Simulation summary

Calculations on RuCp2 adsorbed on Ru(0001) with detailed balance with unit sticking on r²SCAN+rVV10//rev-vdW-DF2 (remark: the same calculation in rev-vdW-DF2 missed its lab check on binding energies) yield a log10 of the desorption rate constant in s⁻¹ at 200 °C of 0.9. With detailed balance with unit sticking on optB88-vdW//rev-vdW-DF2, we obtain for CH3F adsorbed on the Si-terminated Mo5Si3(110) surface (remark: the same calculation in rev-vdW-DF2 missed its lab check on binding energies) a log10 of the desorption rate constant in s⁻¹ at 200 °C of 11.7, a log10 of the desorption rate constant in s⁻¹ at 300 °C of 11.9 and a log10 of the desorption rate constant in s⁻¹ at 400 °C of 12.1. With detailed balance with unit sticking on optB88-vdW//rev-vdW-DF2, we obtain for Al(Me-amd)(CH3)2 on RuAl(110), mixed Al/Ru termination (Me-amd: N,N'-dimethylacetamidinate) (remark: the same calculation in rev-vdW-DF2 missed its lab check on binding energies; some starts fell apart, so it may be short-lived) a log10 of the desorption rate constant in s⁻¹ at 200 °C of -0.1, a log10 of the desorption rate constant in s⁻¹ at 300 °C of 3.6 and a log10 of the desorption rate constant in s⁻¹ at 400 °C of 6.1. With detailed balance with unit sticking on RPBE//rev-vdW-DF2, we obtain for HMe-amd adsorbed on Al-terminated Ni2Al3(10-11) (HMe-amd: N,N'-dimethylacetamidine) (remark: the same calculation in rev-vdW-DF2 missed its lab check on binding energies) a log10 of the desorption rate constant in s⁻¹ at 200 °C of 7.3, a log10 of the desorption rate constant in s⁻¹ at 300 °C of 9.5 and a log10 of the desorption rate constant in s⁻¹ at 400 °C of 11.1. Calculations on HI adsorbed on Al/Cu-terminated θ-CuAl2(101) with detailed balance with unit sticking on optB88-vdW//rev-vdW-DF2 (remark: the same calculation in rev-vdW-DF2 missed its lab check on binding energies; some starts fell apart, so it may be short-lived) yield a log10 of the desorption rate constant in s⁻¹ at 200 °C of 11.2, a log10 of the desorption rate constant in s⁻¹ at 300 °C of 11.7 and a log10 of the desorption rate constant in s⁻¹ at 400 °C of 12.0. Calculations on the CH3CHO adsorbate on Pt(111) with detailed balance with unit sticking on rev-vdW-DF2 (remark: this method missed its lab check on binding energies) yield a log10 of the desorption rate constant in s⁻¹ at 200 °C of 12.4, a log10 of the desorption rate constant in s⁻¹ at 300 °C of 13.3 and a log10 of the desorption rate constant in s⁻¹ at 400 °C of 13.9. Calculations on CH2CHCCH adsorbed on the Al-terminated NiAl(100) surface with detailed balance with unit sticking on RPBE//rev-vdW-DF2 (remark: the same calculation in rev-vdW-DF2 missed its lab check on binding energies) yield a log10 of the desorption rate constant in s⁻¹ at 200 °C of -10.6, a log10 of the desorption rate constant in s⁻¹ at 300 °C of -5.4 and a log10 of the desorption rate constant in s⁻¹ at 400 °C of -1.8. Calculations on Al(N(CH3)2)Br2 adsorbed on Al-terminated D0₂₃-ZrAl3(110) with detailed balance with unit sticking on r²SCAN+rVV10//rev-vdW-DF2 (remark: the same calculation in rev-vdW-DF2 missed its lab check on binding energies) yield a log10 of the desorption rate constant in s⁻¹ at 200 °C of -11.7, a log10 of the desorption rate constant in s⁻¹ at 300 °C of -6.5 and a log10 of the desorption rate constant in s⁻¹ at 400 °C of -2.9. Calculations on cyclic CH2CH2CH2CH2CH2CH2CHCH adsorbed on the Rh(100) surface with detailed balance with unit sticking on optB88-vdW//rev-vdW-DF2 (remark: the same calculation in rev-vdW-DF2 missed its lab check on binding energies) yield a log10 of the desorption rate constant in s⁻¹ at 200 °C of -1.7, a log10 of the desorption rate constant in s⁻¹ at 300 °C of 1.7 and a log10 of the desorption rate constant in s⁻¹ at 400 °C of 4.1.